diffusion of subsurface N toward the W(110) surface, from the preferred subsurface site in the top 2.15 Å to the preferred adsorption site, at 1.8 N atoms per nm² by rev-vdW-DF2 + harmonic transition-state theory => log₁₀(k/s⁻¹) at 200 °C 11.2, log₁₀(k/s⁻¹) at 300 °C 11.5, log₁₀(k/s⁻¹) at 400 °C 11.7
gaseous CClI, name: chloroiodomethylene by ωB97M-V//ωB97X-D3(BJ) (remark: not checked against measurements) => EA_v 1.57 eV, adiabatic electron affinity (AEA) 1.92 eV, E(neutral) − E(anion) at the anion's equilibrium geometry 2.21 eV